Relaxed structures from a DFT study of the reaction O-H* + Ti(NMe2)4 → O-Ti(NMe2)3* + HNMe2 (first ligand exchange) on hydroxylated monoclinic ZrO2(-111), with 2.3 terminal OH, 2.3 bridging OH and 2.3 H2O per nm²

They can include metastable forms and reference structures, such as a clean host or a free molecule. Learned potentials proposed many of the starting structures, and made any amorphous part.

A slab (C6H41N3O84TiZr36), relaxed in r2SCAN+rVV10 with the first 54 atoms held:
171
Lattice="11.9703 0 0 -4.9808 11.1149 0 0 0 30" pbc="T T F"
H 5.86 0.413 6.001
H 0.212 4.119 6
H 6.529 7.819 6
H 2.756 1.686 6.136
H 9.077 5.382 6.142
H 3.428 9.094 6.138
O 3.111 2.58 6.241
H 2.304 3.185 6.204
O -2.541 6.278 6.242
H 8.622 6.88 6.203
O 3.781 9.988 6.242
H 2.974 10.592 6.203
O 6.649 0.411 6.551
O 0.999 4.117 6.552
O 7.317 7.815 6.551
H 7.423 2.475 6.791
H 1.771 6.178 6.793
H -3.879 9.885 6.791
O 7.936 3.178 7.227
O 2.284 6.882 7.227
O -3.366 10.587 7.227
O 10.723 0.509 7.805
O 5.073 4.215 7.805
O -0.578 7.92 7.805
O 4.259 0.51 7.94
O -1.391 4.214 7.941
O 4.928 7.92 7.941
Zr 9.599 2.321 8.351
Zr 3.822 2.596 8.441
Zr 3.948 6.026 8.35
Zr -1.828 6.301 8.441
Zr -1.702 9.731 8.35
Zr 4.492 10.006 8.441
O 8.315 0.715 8.514
O 2.665 4.42 8.515
O -2.986 8.125 8.513
Zr 6.312 0.16 8.611
O 1.773 2 8.566
Zr 0.662 3.865 8.612
O 8.094 5.705 8.568
Zr 6.982 7.569 8.611
O 2.442 9.41 8.565
Zr 0.514 0.441 8.912
Zr 6.833 4.146 8.912
Zr 1.183 7.851 8.912
O 5.869 2.146 9.228
O 0.219 5.851 9.228
O 6.539 9.556 9.228
O -0.573 2.288 9.497
O 5.747 5.994 9.497
O 0.096 9.698 9.497
O 8.567 3.174 9.825
O 2.917 6.88 9.825
O -2.733 10.584 9.825
O 3.772 2.896 10.492
O -1.882 6.591 10.486
O 4.448 10.308 10.503
O 6.681 0.199 10.885
O 1.023 3.9 10.872
O 7.341 7.623 10.882
O 0.221 0.327 11.05
O 0.889 7.742 11.046
O 6.538 4.044 11.052
Zr 5.521 2.046 11.399
Zr -0.128 5.742 11.388
Zr 6.18 9.452 11.404
O 4.243 0.462 11.644
O 4.915 7.864 11.645
Zr 0.412 9.752 11.646
Zr -0.259 2.341 11.656
O -1.4 4.163 11.664
Zr 6.06 6.061 11.699
O 9.736 1.73 11.849
Zr 8.581 3.573 11.85
O -1.578 9.152 11.835
Zr -2.711 10.973 11.839
O 4.091 5.435 11.856
Zr 2.947 7.253 11.853
Zr 8.478 0.147 12.088
Zr 2.819 3.846 12.075
Zr -2.835 7.552 12.063
O 1.784 1.858 12.443
O 8.095 5.58 12.445
O 2.468 9.259 12.436
O 7.31 2.007 12.606
O 1.661 5.694 12.603
O -4.012 9.405 12.654
O 4.567 3.002 12.984
O -1.077 6.72 12.954
O 5.268 10.366 13.034
O -0.259 2.663 13.683
O 6.072 6.462 13.737
O 0.432 10.122 13.656
O 8.887 3.632 13.992
O 3.257 7.288 14.024
O -2.412 11.029 13.989
O 8.117 0.062 14.219
O 2.451 3.731 14.228
O -3.17 7.466 14.213
Zr 1.484 1.753 14.597
Zr 7.782 5.498 14.629
Zr 2.166 9.16 14.559
Zr 7.667 2.038 14.841
Zr 2.013 5.715 14.841
Zr -3.607 9.43 14.827
O 5.664 1.465 14.913
O 0.008 5.173 14.874
O 0.919 7.593 14.941
O 0.256 0.167 15.036
Zr 4.511 3.287 15.032
O 6.557 3.885 14.995
Zr -1.128 6.995 14.984
Zr -1.288 3.597 15.13
Zr 5.18 10.746 15.081
Zr -0.593 11.003 15.128
Zr 4.999 7.253 15.324
O 6.399 8.909 15.432
O 9.713 1.719 15.513
O -1.525 9.098 15.453
O 4.043 5.331 15.552
O 3.931 9.131 15.588
O 3.251 1.673 15.673
O -2.363 5.406 15.676
O 6.872 6.472 16.239
O 1.069 10.148 16.249
O 0.384 2.768 16.26
H 1.588 10.881 16.641
H 0.887 3.501 16.665
O 7.323 1.6 16.889
O 1.571 5.408 16.899
O -3.509 8.934 16.932
O -0.441 7.063 17.231
H 0.01 7.922 17.242
H -2.597 8.782 17.206
H 5.994 2.447 17.256
O 5.143 2.991 17.258
H 0.319 6.394 17.254
O 5.279 10.973 17.337
H 8.116 1.527 17.429
H 10.697 0.71 17.463
H 2.323 5.421 17.498
H 5.377 3.84 17.648
Ti 7.001 7.835 17.582
N 4.893 7.362 17.684
H 7.72 4.891 17.777
H 2.809 7.77 17.762
H 3.836 9.188 17.943
H 5.785 10.262 17.942
H 5.724 5.473 18.036
H 3.959 5.497 18.144
H -3.973 10.912 18.128
C 3.754 8.136 18.193
C 4.873 6.067 18.362
H 9.316 5.128 18.493
C 8.242 5.304 18.639
N 7.974 6.722 18.785
N 6.688 9.431 18.879
C -4.382 10.567 19.077
H 3.661 8.033 19.28
H 0.067 0.292 19.548
H 7.932 4.76 19.544
H 4.94 6.18 19.452
H -2.134 7.081 19.692
H -3.54 10.323 19.741
C -3.203 7.253 19.877
H -3.365 8.321 19.998
H 5.516 8.199 20.133
C 5.995 9.176 20.136
H 5.227 9.935 20.351
H 8.513 6.758 20.825
H 6.702 9.187 20.976

A slab (C6H41N3O84TiZr36), relaxed in r2SCAN+rVV10 with the first 54 atoms held:
171
Lattice="11.9703 0 0 -4.9808 11.1149 0 0 0 30" pbc="T T F"
H 5.86 0.413 6.001
H 0.212 4.119 6
H 6.529 7.819 6
H 2.756 1.686 6.136
H 9.077 5.382 6.142
H 3.428 9.094 6.138
O 3.111 2.58 6.241
H 2.304 3.185 6.204
O -2.541 6.278 6.242
H 8.622 6.88 6.203
O 3.781 9.988 6.242
H 2.974 10.592 6.203
O 6.649 0.411 6.551
O 0.999 4.117 6.552
O 7.317 7.815 6.551
H 7.423 2.475 6.791
H 1.771 6.178 6.793
H -3.879 9.885 6.791
O 7.936 3.178 7.227
O 2.284 6.882 7.227
O -3.366 10.587 7.227
O 10.723 0.509 7.805
O 5.073 4.215 7.805
O -0.578 7.92 7.805
O 4.259 0.51 7.94
O -1.391 4.214 7.941
O 4.928 7.92 7.941
Zr 9.599 2.321 8.351
Zr 3.822 2.596 8.441
Zr 3.948 6.026 8.35
Zr -1.828 6.301 8.441
Zr -1.702 9.731 8.35
Zr 4.492 10.006 8.441
O 8.315 0.715 8.514
O 2.665 4.42 8.515
O -2.986 8.125 8.513
Zr 6.312 0.16 8.611
O 1.773 2 8.566
Zr 0.662 3.865 8.612
O 8.094 5.705 8.568
Zr 6.982 7.569 8.611
O 2.442 9.41 8.565
Zr 0.514 0.441 8.912
Zr 6.833 4.146 8.912
Zr 1.183 7.851 8.912
O 5.869 2.146 9.228
O 0.219 5.851 9.228
O 6.539 9.556 9.228
O -0.573 2.288 9.497
O 5.747 5.994 9.497
O 0.096 9.698 9.497
O 8.567 3.174 9.825
O 2.917 6.88 9.825
O -2.733 10.584 9.825
O 3.768 2.887 10.495
O -1.883 6.582 10.487
O 4.444 10.3 10.501
O 6.676 0.198 10.882
O 1.021 3.899 10.876
O 7.34 7.621 10.884
O 0.221 0.327 11.048
O 0.889 7.74 11.045
O 6.537 4.041 11.052
Zr 5.519 2.045 11.4
Zr -0.129 5.741 11.391
Zr 6.18 9.451 11.4
Zr 0.412 9.748 11.646
O 4.246 0.46 11.661
Zr -0.26 2.339 11.66
O -1.398 4.161 11.681
Zr 6.059 6.056 11.7
O 4.918 7.865 11.662
O 9.732 1.731 11.837
Zr 8.581 3.569 11.849
O 4.085 5.434 11.845
O -1.58 9.151 11.829
Zr -2.712 10.973 11.839
Zr 2.948 7.254 11.853
Zr 8.474 0.148 12.083
Zr 2.819 3.844 12.077
Zr -2.834 7.55 12.062
O 1.781 1.855 12.447
O 8.098 5.574 12.444
O 2.465 9.26 12.436
O 7.308 2.005 12.607
O 1.663 5.695 12.607
O -4.008 9.41 12.648
O 4.572 3.012 12.987
O -1.069 6.727 12.954
O 5.265 10.393 13.017
O -0.269 2.636 13.693
O 6.054 6.407 13.736
O 0.418 10.083 13.663
O 8.873 3.619 13.998
O 3.255 7.301 14.026
O -2.415 11.033 13.995
O 8.111 0.05 14.214
O 2.444 3.716 14.228
O -3.17 7.456 14.203
Zr 1.484 1.75 14.607
Zr 7.777 5.487 14.626
Zr 2.163 9.151 14.566
Zr 7.659 2.024 14.846
Zr 2.009 5.712 14.835
Zr -3.633 9.423 14.82
O 5.655 1.446 14.886
O -0.001 5.161 14.863
Zr 4.52 3.296 15.032
O 6.555 3.868 15.049
Zr -1.134 6.987 14.987
O 0.917 7.583 14.958
O 0.262 0.168 15.073
Zr -1.296 3.585 15.134
Zr 5.174 10.727 15.059
Zr -0.601 10.985 15.121
O 6.362 8.903 15.246
Zr 5.004 7.259 15.325
O 9.7 1.703 15.529
O 4.029 5.328 15.524
O -1.549 9.096 15.487
O 3.917 9.137 15.627
O 3.249 1.674 15.724
O -2.367 5.398 15.675
O 6.873 6.481 16.222
O 0.38 2.771 16.269
O 1.059 10.146 16.255
H 1.585 10.876 16.64
H 0.875 3.522 16.654
O 7.303 1.584 16.898
O 1.56 5.378 16.889
O -3.594 8.815 16.904
O -0.452 7.037 17.235
H -2.669 8.706 17.16
H 6 2.436 17.264
O 5.124 2.947 17.275
H 0.308 6.369 17.251
H -0.004 7.896 17.255
O 5.404 10.927 17.344
H 10.892 0.628 17.446
H 8.1 1.547 17.437
H 2.318 5.398 17.482
H 4.461 2.327 17.6
N 4.903 7.301 17.692
Ti 7.007 7.68 17.7
H 7.577 4.745 17.793
H 2.843 7.782 17.819
H 5.533 5.278 17.858
H 5.858 10.213 17.923
H 3.92 9.159 18.022
H 3.84 5.519 18.176
C 3.806 8.103 18.245
H -3.847 10.715 18.234
C 4.83 5.97 18.309
H 9.206 4.866 18.479
C 8.146 5.098 18.65
N 7.971 6.526 18.848
N 6.778 9.27 18.976
C -4.298 10.402 19.175
H 3.728 7.97 19.33
H 5.012 6.022 19.392
H 7.816 4.544 19.541
H 0.145 0.148 19.603
H -2.123 6.754 19.765
H -3.486 10.167 19.882
C 8.79 6.986 19.953
H -3.277 8.061 20.09
H 5.581 8.044 20.212
C 6.07 9.018 20.224
H 5.306 9.781 20.436
H 8.501 6.491 20.891
H 6.77 9.018 21.071

A slab (C6H41N3O84TiZr36), relaxed in r2SCAN+rVV10 with the first 54 atoms held:
171
Lattice="11.9703 0 0 -4.9808 11.1149 0 0 0 30" pbc="T T F"
H 5.86 0.413 6.001
H 0.212 4.119 6
H 6.529 7.819 6
H 2.756 1.686 6.136
H 9.077 5.382 6.142
H 3.428 9.094 6.138
O 3.111 2.58 6.241
H 2.304 3.185 6.204
O -2.541 6.278 6.242
H 8.622 6.88 6.203
O 3.781 9.988 6.242
H 2.974 10.592 6.203
O 6.649 0.411 6.551
O 0.999 4.117 6.552
O 7.317 7.815 6.551
H 7.423 2.475 6.791
H 1.771 6.178 6.792
H -3.879 9.885 6.791
O 7.936 3.178 7.227
O 2.284 6.882 7.227
O -3.366 10.587 7.227
O 10.723 0.509 7.805
O 5.073 4.215 7.805
O -0.578 7.92 7.805
O 4.259 0.51 7.94
O -1.391 4.214 7.941
O 4.928 7.92 7.941
Zr 9.599 2.321 8.351
Zr 3.822 2.596 8.441
Zr 3.948 6.026 8.35
Zr -1.828 6.301 8.441
Zr -1.702 9.731 8.35
Zr 4.492 10.006 8.441
O 8.315 0.715 8.514
O 2.665 4.42 8.515
O -2.986 8.125 8.513
Zr 6.312 0.16 8.612
O 1.773 2 8.566
Zr 0.662 3.864 8.612
O 8.094 5.704 8.568
Zr 6.982 7.569 8.612
O 2.442 9.41 8.565
Zr 0.514 0.441 8.912
Zr 6.834 4.146 8.912
Zr 1.183 7.85 8.912
O 5.869 2.146 9.228
O 0.219 5.851 9.228
O 6.539 9.556 9.228
O -0.573 2.288 9.497
O 5.747 5.994 9.497
O 0.096 9.698 9.497
O 8.567 3.174 9.825
O 2.917 6.88 9.825
O -2.733 10.584 9.825
O 3.767 2.898 10.485
O -1.876 6.61 10.494
O 4.444 10.292 10.489
O 6.678 0.18 10.875
O 1.028 3.911 10.878
O 7.336 7.612 10.885
O 0.224 0.336 11.049
O 0.893 7.739 11.049
O 6.539 4.049 11.051
Zr 5.516 2.042 11.391
Zr -0.134 5.752 11.402
Zr 6.192 9.448 11.396
O 4.252 0.45 11.649
O -1.403 4.168 11.637
Zr -0.253 2.348 11.652
Zr 6.056 6.063 11.712
O 4.915 7.864 11.679
Zr 0.413 9.747 11.656
O 9.745 1.732 11.841
Zr 8.585 3.562 11.828
O -1.566 9.147 11.83
Zr -2.71 10.966 11.843
O 4.086 5.438 11.856
Zr 2.943 7.247 11.859
Zr 8.474 0.148 12.058
Zr 2.823 3.852 12.074
Zr -2.835 7.57 12.075
O 1.8 1.865 12.445
O 8.11 5.578 12.43
O 2.463 9.243 12.461
O 7.315 2 12.573
O 1.659 5.709 12.633
O -3.991 9.406 12.613
O 4.555 2.978 12.956
O -1.089 6.724 12.984
O 5.24 10.385 12.981
O -0.225 2.739 13.666
O 0.414 10.077 13.688
O 6.066 6.411 13.759
O 8.925 3.619 13.966
O -2.37 11.01 13.994
O 3.278 7.278 14.093
O 8.108 0.069 14.185
O 2.507 3.771 14.252
O -3.198 7.461 14.257
Zr 7.808 5.435 14.539
Zr 1.504 1.757 14.572
Zr 2.16 9.166 14.584
O 0.238 0.209 14.786
Zr 7.666 2.021 14.821
O 6.567 3.853 14.797
O 5.661 1.439 14.909
O 0.002 5.181 14.897
Zr 1.994 5.709 14.911
Zr -3.607 9.453 14.878
Zr 4.535 3.254 15.018
Zr -1.148 7.005 15.026
O 0.925 7.586 15.003
Zr 5.199 10.776 14.999
Zr -1.28 3.595 15.13
O 6.38 8.893 15.13
Zr -0.601 10.977 15.164
Zr 5.018 7.392 15.317
O 9.719 1.704 15.498
O -1.555 9.06 15.541
O 3.935 9.227 15.625
O 3.256 1.663 15.688
O -2.401 5.388 15.684
O 4.108 5.336 15.766
O 0.373 2.711 16.256
O 6.686 6.179 16.316
O 1.094 10.165 16.268
H 0.871 3.448 16.674
H 1.603 10.906 16.653
O 7.35 1.703 16.878
O 1.538 5.237 16.911
H 7.268 6.694 16.887
O -3.785 9.685 16.945
H 11.249 0.861 17.142
O 5.233 3.349 17.059
H 6.013 2.763 17.233
H 2.539 7.273 17.245
O 5.981 11.049 17.181
H 0.279 6.236 17.266
O -0.484 6.899 17.26
H 6.838 10.524 17.254
H 8.16 1.682 17.397
H -0.068 7.76 17.401
H -2.98 9.641 17.464
H 2.265 5.218 17.563
N 4.632 7.299 17.61
Ti 5.077 5.192 17.666
H 3.169 8.81 17.828
C 3.264 7.725 17.923
H 3.004 2.91 17.957
H 6.559 8.115 18.046
H 8.576 5.018 18.294
C 5.533 8.137 18.414
H 5.216 9.183 18.368
H 7.917 6.64 18.568
C 2.965 3.41 18.923
N 3.647 4.696 18.885
N 6.543 5.059 18.933
C 7.887 5.605 18.918
H 2.965 7.444 18.939
H 1.913 3.538 19.211
H 7.259 3.162 19.531
H 5.545 7.83 19.468
H 3.426 2.743 19.668
H 5.545 3.434 19.84
C 6.518 3.918 19.836
H 8.299 5.624 19.935
C 3.54 5.352 20.176
H 4.163 6.245 20.218
H 2.503 5.638 20.402
H 6.767 4.22 20.863
H 3.872 4.677 20.978

A slab (C6H41N3O84TiZr36), relaxed in r2SCAN+rVV10 with the first 54 atoms held:
171
Lattice="11.9703 0 0 -4.9808 11.1149 0 0 0 30" pbc="T T F"
H 5.86 0.413 6.001
H 0.212 4.119 6
H 6.529 7.819 6
H 2.756 1.686 6.136
H 9.077 5.382 6.142
H 3.428 9.094 6.138
O 3.111 2.58 6.241
H 2.304 3.185 6.204
O -2.541 6.278 6.242
H 8.622 6.88 6.203
O 3.781 9.988 6.242
H 2.974 10.592 6.203
O 6.649 0.411 6.551
O 0.999 4.117 6.552
O 7.317 7.815 6.551
H 7.423 2.475 6.791
H 1.771 6.178 6.792
H -3.879 9.885 6.791
O 7.936 3.178 7.227
O 2.284 6.882 7.227
O -3.366 10.587 7.227
O 10.723 0.509 7.805
O 5.073 4.215 7.805
O -0.578 7.92 7.805
O 4.259 0.51 7.94
O -1.391 4.214 7.941
O 4.928 7.92 7.941
Zr 9.599 2.321 8.351
Zr 3.822 2.596 8.441
Zr 3.948 6.026 8.35
Zr -1.828 6.301 8.441
Zr -1.702 9.731 8.35
Zr 4.492 10.006 8.441
O 8.315 0.715 8.514
O 2.665 4.42 8.515
O -2.986 8.125 8.513
Zr 6.312 0.16 8.612
O 1.773 2 8.566
Zr 0.662 3.864 8.612
O 8.094 5.704 8.568
Zr 6.982 7.569 8.612
O 2.442 9.41 8.565
Zr 0.514 0.441 8.912
Zr 6.834 4.146 8.912
Zr 1.183 7.85 8.912
O 5.869 2.146 9.228
O 0.219 5.851 9.228
O 6.539 9.556 9.228
O -0.573 2.288 9.497
O 5.747 5.994 9.497
O 0.096 9.698 9.497
O 8.567 3.174 9.825
O 2.917 6.88 9.825
O -2.733 10.584 9.825
O 3.77 2.887 10.494
O -1.88 6.594 10.493
O 4.439 10.302 10.497
O 6.674 0.197 10.881
O 1.022 3.903 10.878
O 7.341 7.607 10.88
O 0.222 0.334 11.048
O 6.541 4.037 11.047
O 0.891 7.743 11.048
Zr 5.518 2.04 11.401
Zr -0.135 5.746 11.4
Zr 6.181 9.456 11.409
O 4.251 0.458 11.67
Zr -0.257 2.342 11.661
O -1.401 4.163 11.667
Zr 6.063 6.048 11.659
O 4.918 7.866 11.668
Zr 0.415 9.753 11.66
O 9.735 1.736 11.835
Zr 8.588 3.554 11.846
O 4.082 5.44 11.83
Zr 2.938 7.26 11.846
O -1.566 9.144 11.831
Zr -2.712 10.965 11.846
Zr 8.477 0.145 12.087
Zr 2.821 3.853 12.075
Zr -2.832 7.56 12.073
O 1.787 1.857 12.45
O 8.104 5.562 12.448
O 2.458 9.266 12.453
O 7.311 1.995 12.615
O 1.657 5.7 12.615
O -3.991 9.407 12.612
O 4.575 3.017 12.983
O -1.076 6.718 12.983
O 5.241 10.421 12.993
O -0.26 2.683 13.691
O 6.058 6.38 13.692
O 0.41 10.081 13.692
O 8.901 3.61 14.005
O 3.255 7.304 14.002
O -2.39 11.011 14.002
O 8.115 0.034 14.246
O 2.467 3.744 14.232
O -3.188 7.45 14.225
Zr 1.494 1.746 14.59
Zr 7.812 5.456 14.591
Zr 2.17 9.156 14.596
O 5.648 1.462 14.919
Zr 7.663 2.013 14.867
O 0.005 5.173 14.945
Zr 2.016 5.721 14.862
O 6.321 8.873 14.938
Zr -3.642 9.423 14.861
O 0.255 0.175 14.951
Zr 4.51 3.293 15.028
O 6.569 3.884 14.982
Zr -1.14 7.005 15.025
O 0.921 7.59 14.976
Zr 5.187 10.72 15.068
Zr -1.282 3.578 15.16
Zr 5.043 7.28 15.164
Zr -0.607 10.98 15.157
O 9.714 1.681 15.547
O 4.058 5.376 15.569
O -1.59 9.082 15.564
O 3.259 1.686 15.697
O -2.391 5.405 15.685
O 3.92 9.082 15.702
O 0.432 2.762 16.247
O 6.724 6.448 16.27
O 1.072 10.155 16.273
H 0.939 3.503 16.634
H 7.235 7.189 16.657
H 1.58 10.899 16.658
O 7.293 1.628 16.9
O 1.656 5.368 16.926
O -3.992 8.992 16.904
H 6.563 9.998 17.248
O 5.833 10.672 17.209
H 6.009 2.603 17.256
O 5.222 3.237 17.257
H 0.352 6.361 17.283
O -0.438 6.982 17.261
H -0.055 7.867 17.344
H 5.616 4.116 17.351
H 2.466 5.362 17.446
H -3.178 8.926 17.414
H 8.079 1.613 17.476
H 8.874 3.696 17.685
H -1.34 3.34 17.813
H 2.218 1.501 18.082
H -3.543 11.038 18.254
C 9.677 3.357 18.358
Ti 10.782 0.704 18.75
C 1.665 0.857 18.778
N 9.407 2.048 18.929
H 3.852 9.945 18.912
H 1.132 3.492 19.149
H 9.785 4.125 19.135
N 0.445 1.499 19.231
H 7.415 2.51 19.472
H 2.322 0.621 19.627
H 4.691 8.645 19.766
C 8.339 2.108 19.911
C 0.688 2.776 19.858
C 4.347 9.686 19.853
N 5.453 10.584 20.127
H -0.239 3.202 20.242
H 8.124 1.113 20.299
H 1.388 2.669 20.699
H 3.593 9.726 20.652
H 8.611 2.756 20.757
H 6.531 9.248 21.348
C 6.141 10.277 21.356
H 6.975 10.963 21.5
H 5.468 10.361 22.221
